1. otherwise H-covered Si(111), band of the twist of SiH2 bonded to two Si (mixed with the rock of SiH3 bonded to Si; one mode per cell) at the reacting site after the step Si2H6(g) → Si2H5* + H* (at two neighbouring top atoms (bare Si and bare Si)), 1.2 nm² cell: DFT-PBEsol (remark: the product may have lower forms) wave number (harmonic) 651 cm-1
2. M-phase (P21/c) HfO<sub>2</sub> (001) film with 6 layers of metal ions and vacuum on both sides, 2×1 cell, bare, doped with 1 N for O and 1 F for O per 53 Å² cell, dopants in the middle layers: one-shot HSE06 on r2SCAN+rVV10 orbitals and geometries (remark: not checked against measurements; the k-mesh can miss a band edge) higher of the two faces' vacuum levels minus the valence band edge energy 8.18 eV, lower of the two faces' vacuum levels minus the valence band edge energy 7.72 eV, electron affinity of the surface with the higher vacuum level 3.22 eV, electron affinity E<sub>ea</sub> of the termination with the lower vacuum energy 2.76 eV, calculated band gap (counting any surface states) 4.96 eV
3. dipalladium silicide (#189), Ta diffusion via vacancies, on Pd's site, paired with a vacancy of Pd: DFT-r2SCAN (remark: not checked against measurements) vacancy–solute binding energy, positive for attraction 0.10 eV
4. ligand redistribution TaF<sub>5</sub>(g) + SiCl(CH<sub>3</sub>)<sub>3</sub>(g) → TaClF<sub>4</sub>(g) + SiF(CH<sub>3</sub>)<sub>3</sub>(g): ωB97M-V//ωB97X-D3(BJ) κ<sub>Eck</sub> at 100 °C for the highest-lying TS 1, κ<sub>Eck</sub> at 200 °C for the highest-lying TS 1, κ<sub>Eck</sub> at 300 °C for the highest-lying TS 1, κ<sub>Eck</sub> at 400 °C for the highest-lying TS 1